Q: What does PBE+D3 give for a sheet of SnO (+0.8% biaxial strain in its plane)?
A: The conduction band minimum below the vacuum level is 2.8 eV.

Q: What does DFT-PBE give for a two-dimensional (2D) nanosheet of GaNbO₂Se₂ (remark: doubtful)?
A: The conduction band minimum below the vacuum level is 4.6 eV.

Q: What does r2SCAN+D3(BJ) give for a two-dimensional (2D) nanosheet of diarsenic tritelluride (+1.6% biaxial strain in its plane)?
A: The conduction band minimum below the vacuum level is 4.3 eV.

Task: estimate the DFT-HSE06 result for a two-dimensional (2D) nanosheet of PbIn₂Te₄.
Answer: conduction band minimum below the vacuum level 5.2 eV

Q: What does revTPSS give for a two-dimensional (2D) nanosheet of WMoSe₄ (+1% biaxial strain in its plane)?
A: The conduction band minimum below the vacuum level is 4.0 eV.

Q: What does DFT-r2SCAN give for a two-dimensional (2D) nanosheet of ThTe₂I₂?
A: The conduction band minimum below the vacuum level is 4.0 eV.

Q: What does DFT (LDA) give for a two-dimensional (2D) nanosheet of germanium(II) selenide (+6% uniaxial strain along a shortest lattice vector, other dimensions held)?
A: The conduction band minimum below the vacuum level is 4.0 eV.

Q: What does DFT-r2SCAN give for a two-dimensional (2D) nanosheet of W₂S₃Se (remark: doubtful)?
A: The conduction band minimum below the vacuum level is 3.9 eV.

Q: What does DFT-PBE give for a two-dimensional (2D) nanosheet of hafnium(IV) sulfide?
A: The conduction band minimum below the vacuum level is 5.1 eV.

Task: estimate the DFT-PBEsol result for a two-dimensional (2D) nanosheet of WTeSe.
Answer: conduction band minimum below the vacuum level 3.4 eV

Q: What does DFT-r2SCAN give for a sheet of CdI2 (+4% biaxial strain in its plane)?
A: The conduction band minimum below the vacuum level is 3.9 eV.

Q: What does DFT (LDA) give for a two-dimensional (2D) nanosheet of RuNiCl₆ (+0.5% biaxial strain in its plane)?
A: The conduction band minimum below the vacuum level is 5.8 eV.

Task: estimate the DFT (LDA) result for a two-dimensional (2D) nanosheet of GeSb₂Se₄ (-2% biaxial strain in its plane) (remark: doubtful).
Answer: conduction band minimum below the vacuum level 5.5 eV

Task: estimate the HSE06@PBE result for a two-dimensional (2D) nanosheet of calcium diiodide.
Answer: conduction band minimum below the vacuum level 2.2 eV

Task: estimate the HSE06@PBE result for a two-dimensional (2D) nanosheet of MoSTe (-2% uniaxial strain along a shortest lattice vector) (remark: doubtful).
Answer: conduction band minimum below the vacuum level 4.5 eV

Task: estimate the DFT-PBE result for a two-dimensional (2D) nanosheet of InGaSe₃ (+2% uniaxial strain in its plane, at right angles to a shortest lattice vector, other dimensions held) (remark: doubtful).
Answer: conduction band minimum below the vacuum level 5.9 eV